Computed values

r²SCAN run on Sr₅O₄Te (Cmcm, orthorhombic) finished: net magnetic moment = 0.00 μB per atom
r²SCAN run on La₂C₃N₆ (R3̄c, rhombohedral) finished: net magnetic moment = 0.00 μB per atom
r²SCAN run on Ni₁₄La₄Br (Cmmm, orthorhombic) (remark: the magnetic order is undecided) finished: net magnetic moment = 0.18 μB per atom
r²SCAN run on Al₃FeNbSc (R3m, rhombohedral) finished: net magnetic moment = 0.63 μB per atom
r²SCAN run on KPa2ScP4 (R-3m) finished: net magnetic moment = 0.00 μB per atom
r²SCAN run on La₂SiC (I4̄2d, tetragonal) finished: net magnetic moment = 0.00 μB per atom
r2SCAN+rVV10 run on Th₂CAs (I4̄2d, tetragonal) finished: net magnetic moment = 0.00 μB per atom
r2SCAN+U run on FeNi₇O₈ (Fm3̄m, cubic) finished: net magnetic moment = 0.12 μB per atom
HSE06 run on Li4AgGaAs2Se (Cccm) finished: net magnetic moment = 0.00 μB per atom
r2SCANh run on Sn₁₅Be₈TiMg₈P₃₂ (P4̄, tetragonal) finished: net magnetic moment = 0.00 μB per atom
r2SCAN+rVV10 run on SnC₂O₄ (C2/c, monoclinic) finished: net magnetic moment = 0.00 μB per atom
r²SCAN run on Zn₅CuNi₁₄N₄ (P4/m, tetragonal) finished: net magnetic moment = 0.00 μB per atom
r²SCAN run on ReHf₁₅Mg₁₆B₆₄ (P6/mmm, hexagonal) finished: net magnetic moment = 0.00 μB per atom
HSEsol run on TlAg3Zn8Al4Te16 (P-4m2) finished: net magnetic moment = 0.00 μB per atom
r2SCAN+rVV10 run on CsHg4 (I4/mmm) finished: net magnetic moment = 0.00 μB per atom
r²SCAN run on TaSrCsO₄ (Pnma, orthorhombic) finished: net magnetic moment = 0.00 μB per atom
r²SCAN run on Cu₆CsO₈ (Pmmm, orthorhombic) (remark: the magnetic order is undecided) finished: net magnetic moment = 0.03 μB per atom
B3LYP run on Cu₁₆LuB₁₅S₃₂ (P4̄, tetragonal) finished: net magnetic moment = 0.00 μB per atom
r²SCAN run on CoPrGe₂ (Cmcm, orthorhombic) (remark: 4f moments left out) finished: net magnetic moment = 0.00 μB per atom
PBEsol run on Ni₂BaP₄ (Cccm, orthorhombic) finished: net magnetic moment = 0.00 μB per atom
r²SCAN run on Al₅Zr₂Ge (Cmmm, orthorhombic) finished: net magnetic moment = 0.00 μB per atom
r²SCAN run on Gd2RhAg (P4/mmm) (remark: the magnetic order is undecided) finished: net magnetic moment = 0.00 μB per atom
r²SCAN run on Zr₃ScN (Pm3̄m, cubic) finished: net magnetic moment = 0.00 μB per atom
r²SCAN run on LaNiB (P4/nmm) (remark: the magnetic order is undecided) finished: net magnetic moment = 0.00 μB per atom
r²SCAN run on RhTi3V4S14 (P3) finished: net magnetic moment = 0.14 μB per atom
r²SCAN run on ThMg₈Si₇F₄₈ (R3̄, rhombohedral) finished: net magnetic moment = 0.00 μB per atom
r²SCAN run on LiBiO3 (R-3) finished: net magnetic moment = 0.00 μB per atom
r²SCAN run on Ru₄PbTl₃O₁₄ (R3̄m, rhombohedral) (remark: the magnetic order is undecided) finished: net magnetic moment = 0.00 μB per atom
r2SCAN+rVV10 run on La3AlC (Pm-3m) finished: net magnetic moment = 0.00 μB per atom
r²SCAN run on Mg₆ScY (P4̄3m, cubic) finished: net magnetic moment = 0.00 μB per atom
r²SCAN run on ReW₂ (I4/mmm, tetragonal) finished: net magnetic moment = 0.00 μB per atom
r2SCAN+rVV10 run on Zr₂Rb₃I₇ (Pmma, orthorhombic) finished: net magnetic moment = 0.00 μB per atom